formula, case, method, remark, charge state stable throughout the band gap of GaN [e]
(V_N + O) near the interface of polar-oriented GaN with overlying Si3N4, "distance from interface 1 1.4 Å, within GaN, (0001) Ga-face in contact with Si3N4", HSE, one site in one model; shallow levels aren't counted, 1